Computed values

PBEsol gives amorphous Ti72W18N10 (melt-quenched) (remark: a learned potential made the glass) a typical distance from N to the nearest N of 3.38 Å, a typical distance from N to the nearest W of 3.47 Å, a typical distance from N to the nearest Ti of 2.02 Å, a typical distance from W to the nearest W of 2.60 Å, a typical distance from W to the nearest Ti of 2.60 Å and a typical distance from Ti to the nearest Ti of 2.65 Å.